Calculated properties

Compound & Symmetry & System & Method & Remark & Harmonic mean of the directional hole effective masses [mₑ] \\
\hline
tetragonal Y$_2$SiMoO$_8$ & I$\bar{4}$ & - & MGGAC & doubtful & 4.202 \\
orthorhombic MoW$_3$O$_{12}$ & Pmmm & under biaxial strain of -0.8% in the (010) plane & r²SCAN & doubtful & 1.659 \\